Ca2Cu3AlSi4 in P-4m2, no. 115 by r²SCAN => Al quadrupolar coupling magnitude 4.25 MHz, highest nuclear quadrupole resonance frequency of aluminum 1.27 MHz
Ca6RhAu2 in P-62m by r²SCAN => nearest-neighbour bond length d(Ca–Rh) 2.95 Å, nearest-neighbour bond length d(Ca–Au) 3.09 Å
PtCu2Zn8 in Imm2 by r²SCAN => zz component of the Cu electric-field-gradient tensor in its principal axis system 1.49 ×10²¹ V/m², Cu quadrupolar asymmetry parameter η_Q 0.91, Cu quadrupolar coupling magnitude 7.91 MHz, highest nuclear quadrupole resonance frequency of copper 4.47 MHz
Mg2Pt3In in Cmmm, no. 65 by r²SCAN => nearest-neighbour bond length d(Mg–Pt) 2.75 Å, nearest-neighbour bond length d(Pt–In) 2.79 Å
SrUSn2S6 in R3, no. 146 by r2SCAN+rVV10 => formation enthalpy -1.16 eV atom⁻¹
La2Ru2Ge in C2/c, no. 15 by r²SCAN => average net Bader charge per La atom 1.28 e, average net Bader charge per Ru atom -1.01 e, average net Bader charge per Ge atom -0.53 e
CaSbCl6 in C2/m, no. 12 by r2SCAN+rVV10 => m_dh* 12 m0, 300 K effective density of valence-band states N_V 1e+21 cm^-3, energy offset ΔE to the next same-spin valence band 1.28 eV
ScRh3 in P63/mmc by r²SCAN => ε_2^inter(0.5 eV) 79, ε_2^inter(0.75 eV) 59, ε_2^inter(1 eV) 50, ε_2^inter(1.25 eV) 45, ε_2^inter(1.5 eV) 35, ε_2^inter(2 eV) 27
La2Ni4PdGe3 in P-4m2, no. 115 by r²SCAN => average net Bader charge per La atom 1.56 e, average net Bader charge per Ni atom -0.34 e, average net Bader charge per Pd atom -0.59 e, average net Bader charge per Ge atom -0.39 e
Li2PdSb in F-43m, no. 216 by r²SCAN => average net Bader charge per Li atom 0.86 e, average net Bader charge per Pd atom -0.98 e, average net Bader charge per Sb atom -0.74 e
Ti4CoSn in P4/mcc by r²SCAN => d ln μ/d ln V of the magnetic moment μ 2.80, B 122 GPa
HfRu5Ga4 in P4/mmm, no. 123 by r²SCAN => unscreened intraband plasma energy 5.57 eV, minimum principal-axis bare plasma energy ħω_p,min 4.06 eV, lowest bulk plasmon energy 21.01 eV, fraction of incident sunlight absorbed by an opaque specimen 44 %, fraction of daylight transmitted by a 10-nm-thick film 32 %, width of the hyperbolic region 0.00 eV
β-LiPb in Pm-3m, no. 221 by r²SCAN => modulus of rigidity (G) 10.8 GPa, modulus of elasticity 29.4 GPa, Poisson's ratio σ 0.36, crystallographic density D_x 8.01 g cm⁻³, B 35.5 GPa, universal anisotropic index 1.0
MgTi5Co4 in P4/mmm, no. 123 by r²SCAN => g(E_F) 0.54 per eV per atom
HfMn3Pd12 in P4/mmm, no. 123 by r²SCAN => g(E_F) 0.63 per eV per atom
La5AgZn2 in Ibam, no. 72 by r²SCAN => electron occupation of the 3d subshell per zinc atom 9.9, occupied Zn 3d band centre relative to E_F -7.18 eV
gallium dibromide in R3c, no. 161 by r2SCAN+rVV10 shifted to the HSE06 gap => E_onset (direct absorption, α = 1/μm) 4.32 eV, computed absorption onset relative to the band gap 0.19 eV, E_onset (direct absorption, α = 10/μm) 4.47 eV, direct absorption coefficient at 589 nm 0.00 per μm, ideal solar cell efficiency η (thickness L = 0.5 μm, direct absorption) 0.0 %
La4SiPSe2 in P2/m, no. 10 by r2SCAN+rVV10 (remark: metallic, and in good metals electrons carry most of the heat) => bulk-to-shear modulus ratio 1.71, longitudinal wave speed c_L 4.74 km s⁻¹, shear sound velocity 2.72 km s⁻¹, v_m 3.02 km s⁻¹, θ_D 294 K, glass limit of κ_lat 0.60 W/mK
PaRu2Au in P4/mmm by r²SCAN => electron occupation of the 5d subshell per gold atom 9.4, occupied Au 5d band centre relative to E_F -5.39 eV
WRh4Pt7 in P-1 by r²SCAN => g(E_F) 1.23 per eV per atom
Mg2AgGe2 in P4/mbm, no. 127 by r²SCAN => bulk elastic modulus 67 GPa
gammaII-lithium iron silicate by r2SCAN+U => magnetic moment 0.00 μB per atom
NbVNi6 in Pmm2, no. 25 by r²SCAN => average volume per atom 11.5 Å³ per atom
Ag3FeO4 in I-42m, no. 121 by r2SCAN+U => unscreened intraband plasma energy 1.93 eV, minimum principal-axis bare plasma energy ħω_p,min 1.83 eV, lowest bulk plasmon energy 1.78 eV, transparency bandwidth above the plasmon resonance 0.00 eV, fraction of incident sunlight absorbed by an opaque specimen 61 %, fraction of daylight transmitted by a 10-nm-thick film 89 %
Ba2RhZn in P6_3/mmc, no. 194 by r2SCAN+rVV10 => electron occupation of the 5p subshell per barium atom 6.0, occupied Ba 5p band centre relative to E_F -14.16 eV, electron occupation of the 4d subshell per rhodium atom 9.0, occupied Rh 4d band centre relative to E_F -1.93 eV, electron occupation of the 3d subshell per zinc atom 10, occupied Zn 3d band centre relative to E_F -7.28 eV
ScMgCuZn in F-43m, no. 216 by r²SCAN => single-crystal elastic constant C11 115 GPa, single-crystal elastic constant C12 63.5 GPa, single-crystal elastic constant C44 68.4 GPa
Be4WO7 in F-43m, no. 216 by r²SCAN => cohesive energy including spin-orbit coupling 6.27 eV atom⁻¹
NpZr3N6 in R-3, no. 148 by r²SCAN => density-of-states mass of conduction electrons 0.66 m0, effective conduction band density of states (300 K) 1.4e+19 cm^-3, energy separation to the next conduction band of the same spin 0.38 eV, energy of the opposite-spin conduction band minimum above the CBM 0.27 eV, hole effective mass m_p* 32 m0, m_dh* 11 m0
C4H4N6O4 in P2_1/c, no. 14 by HSE => computed minimum vertical gap between the valence and conduction bands 2.63 eV, computed E_g^SOC 2.58 eV
InCmCl6 in C2, no. 5 by r2SCAN+rVV10 => electron occupation of the 5s subshell per indium atom 0.8, centre of gravity of the occupied In 5s states with respect to the top of the valence band -6.15 eV, electron occupation of the 5p subshell per indium atom 1.4, Cm 6d orbital occupancy per atom 1.6, Cm 5f orbital occupancy per atom 7.1, centre of the filled Cm 5f band with respect to the valence band maximum -1.33 eV
Pb2GaSbS5 in Cmc21 by r²SCAN => Sb quadrupolar coupling magnitude 218 MHz, highest nuclear quadrupole resonance frequency of antimony 65.3 MHz
CeYO2S in P3m1, no. 156 by r²SCAN => electron occupation of the 2p subshell per oxygen atom 4.8, centre of gravity of the occupied O 2p states with respect to the top of the valence band -4.93 eV, electron occupation of the 3p subshell per sulfur atom 4.8, centre of gravity of the occupied S 3p states with respect to the top of the valence band -3.89 eV